thermal ALD of Ni on Ni(111) from Ni(tmeda)Cl2, then CH3CH2OH, doses: 10 Pa for 2 s then 100 Pa for 10 s, with 5 s purges, tmeda: tetramethylethylenediamine / a mean-field microkinetic model on r²SCAN+rVV10//rev-vdW-DF2 (worse than guessing on published processes) (remark: this model missed its lab check; the model has no sink for the precursor's carbon, so any that stays limits growth; the precursor may be bound too weakly, as this method favours another spin; no growth of Ni; that may be false, as this functional puts deposition too far uphill) / net Ni gain per ALD cycle at a substrate temperature of 200 °C: 0.00 atoms/nm² / net Ni gain per ALD cycle at a substrate temperature of 300 °C: 0.00 atoms/nm² / net Ni gain per ALD cycle at a substrate temperature of 400 °C: 0.013 atoms/nm²
thermal ALD of NiSi on Ni/Si-terminated NiSi(010) (axes b < a < c) from Ni(acac)2, then Si2Cl6, then H2, doses: 10 Pa for 2 s then 100 Pa for 10 s then 100 Pa for 10 s, with 5 s purges, acac: acetylacetonate / a mean-field microkinetic model on rev-vdW-DF2 (worse than guessing on published processes) (remark: this model missed its lab check; the precursor already loosens a ligand as it lands; the model has no sink for the precursor's carbon, so any that stays limits growth; saturation is unsure, as dense layers rebuild the surface; no growth of NiSi, with solid SiO2 favoured; that may be false, as this functional puts deposition too far uphill) / net Ni gain per ALD cycle at a substrate temperature of 100 °C: 0.00 atoms/nm² / net Si gain per ALD cycle at a substrate temperature of 100 °C: 0.00 atoms/nm² / net Ni gain per ALD cycle at a substrate temperature of 200 °C: 0.00 atoms/nm² / net Si gain per ALD cycle at a substrate temperature of 200 °C: 0.00 atoms/nm² / net Ni gain per ALD cycle at a substrate temperature of 300 °C: 0.0074 atoms/nm² / net Si gain per ALD cycle at a substrate temperature of 300 °C: 0.0073 atoms/nm²